Task: estimate the r2SCAN meta-GGA result for AgAu6Al2 (C2/m).
Answer: ⟨q_Bader⟩(Ag) 0.24 e, ⟨q_Bader⟩(Au) -0.72 e and ⟨q_Bader⟩(Al) 2.03 e

Task: estimate the r2SCAN+rVV10 result for RbK2CaI5 (Immm).
Answer: V/N 46.5 Å3/atom

Task: estimate the r2SCAN meta-GGA result for Zn4InGa (F-43m).
Answer: ⟨q_Bader⟩(Zn) -0.03 e, ⟨q_Bader⟩(In) 0.18 e and ⟨q_Bader⟩(Ga) -0.05 e

Q: What does r2SCAN+rVV10 give for C13H14FIN2 (P-1)?
A: The Vzz(I) is 114 ×10²¹ V/m², the iodine electric field gradient (EFG) asymmetry parameter is 0.08, the absolute value of eQV_zz/h at the iodine nucleus is 1896 MHz, the highest I NQR frequency is 568 MHz, the Vzz(F) is 27.2 ×10²¹ V/m² and the fluorine electric field gradient (EFG) asymmetry parameter is 0.17.